Computed values

β-InSe, -1% [112̄0] uniaxial strain by r2SCAN+D4 => V/N 30 Å^3/atom
intermetallic Mg₃CuGa₂Al₃ (P6̄2m) by HSE06 hybrid DFT => V/N 18 Å^3/atom